Simulation summary

At the r²SCAN level, a neutral O vacancy in CaCu3Sn4O12 [Im-3] (40-atom cell, from the pure elements) shows an E_f of 4.19 eV.
At the AM05 level, a neutral missing In atom (V_In) (site 3 of 3) in In5P3Sb2 [C2, monoclinic] (relative to the pure elements, supercell of 40 atoms) (remark: doubtful: it includes the strain energy of another functional's geometry) shows an E_f of 3.27 eV.
At the HSE06 level, a neutral missing Co atom (V_Co) in pentlandite FeCo8S8 (relative to the pure elements, supercell of 34 atoms) (remark: doubtful: it includes the strain energy of another functional's geometry) shows an E_f of 0.19 eV.
At the r²SCAN level, the neutral O self-interstitial (O_i) in Ba6HfO8 (barium hafnium oxide) [Fm-3m, cubic] (relative to the pure elements, supercell of 30 atoms) shows an E_f of -0.46 eV.
According to PET-MAD-S 1.6 (machine-learned potential), a neutral missing Pd atom (V_Pd) (next to 11 Au and 1 Pd) in Pd-Au compound Pd3Au13 [Amm2, orthorhombic] (supercell size: 32 atoms, chemical potential limit: Pd-rich) has an E_f of 0.92 eV.
At the MACE-MPA-0 (machine-learned potential) level, a neutral missing Si atom (V_Si) (site 1 of 4) in Ti5Nb5Si6 (titanium niobium silicide) [Cm, monoclinic] (relative to the pure elements, supercell of 48 atoms) shows an E_f of 3.68 eV.
According to r²SCAN, neutral antisite Pt on the B sublattice (Pt_B) in CaPt3B (calcium platinum boride) [P-6m2, hexagonal] (relative to the pure elements, supercell of 30 atoms) has an E_f of 2.22 eV.
According to HSE06, a neutral missing Co atom (V_Co) (site 3 of 4) in Co2GeSi [R3, rhombohedral] (relative to the pure elements, supercell of 32 atoms) (remark: doubtful: it includes the strain energy of another functional's geometry) has an E_f of 0.56 eV.
According to LDA, a neutral Mo-on-Te antisite (site 2 of 6) in WMo3S2Te6 [Cm] (24-atom cell, from the pure elements) (remark: doubtful: it includes the strain energy of another functional's geometry) has an E_f of 4.39 eV.
At the HSE06 level, a neutral missing Y atom (V_Y) in Mg3Y3CuZnGa [P3, trigonal] (relative to the pure elements, supercell of 27 atoms) (remark: doubtful: it includes the strain energy of another functional's geometry) shows an E_f of 3.25 eV.
At the HSE06 level, neutral antisite Ga on the Si sublattice (Ga_Si) in RuCoGaSi (ruthenium cobalt gallium silicide) [F-43m, cubic] (relative to the pure elements, supercell of 32 atoms) (remark: doubtful: it includes the strain energy of another functional's geometry) shows an E_f of -0.31 eV.
According to r²SCAN, neutral antisite Ti on the Zr sublattice (Ti_Zr) (site 1 of 2) in Zr2TiRuN4 (zirconium titanium ruthenium nitride) [P2_1/m, monoclinic] (relative to the pure elements, supercell of 32 atoms) has an E_f of 0.05 eV.